First-principles data

| Crystal | Symmetry | Case | Theory | Result | measured |
|---|---|---|---|---|---|
| Lu2Ge2O7 (lutetium pyrogermanate) | P43212 | - | MACE-MPA-0 (machine-learned potential) | isotropic shear modulus μ (Hill approximation) 64.23 GPa; VRH-averaged elastic modulus E 167.9 GPa; C11 260.8 GPa; C12 85.81 GPa; C13 86.05 GPa; C33 264.8 GPa | - |
| CuAg2SiSTe3 | Cm | - | r²SCAN | mean bond length between the Cu site and its 3 nearest neighbours 2.473 Å | - |
| SiO2 | Cc | +1.5% biaxial strain in the (001) plane | HSE | m_e* 0.58 m_e | SiO2 (amorphous): electron mass = 0.5 m_e (film, tunnelling effective mass, thermally grown thin oxide, Fowler-Nordheim tunnelling) |
| In4Fe3Mn2 | P-3m1 | pressure: 12 GPa | PBEsol+DMFT | largest paramagnetic-state d-shell local moment at long times 3.014 Bohr magnetons; maximum equal-time d-shell moment 3.263 Bohr magnetons | - |